crystal & symmetry & case & method & cubic anharmonic force as a percentage of the harmonic force at classical thermal displacements & percent 4-phonon contribution to τ⁻¹ of heat-carrying phonons & tunnelling contribution as a percentage of thermal conductivity \\
\hline
Cd3(BO3)2 & Pnnm & at 600 K & r2SCAN & 21 & 15 & 24 \\
β-WB & Cmcm & at 300 K & r2SCAN & 12 & 5 & 0.00 \\
Hg2GeSiP4 & I-4 & at 600 K & r2SCAN & 25 & 33 & 9 \\
LaScS3 & Pnma & at 600 K & r2SCAN & 23 & 13 & 30 \\
Nd2AlO3N & I4mm & at 300 K & r2SCAN & 11 & 8 & 4 \\
V4Co5Sb5 & I-4 & at 300 K & r2SCAN & 13 & 3 & 1 \\
ZrSnSeS3 & Pmn2_1 & at 300 K & r2SCAN+rVV10 & 18 & 13 & 7 \\
TlAgThSe3 & Cmcm & at 300 K & r2SCAN+rVV10 & 23 & 27 & 17 \\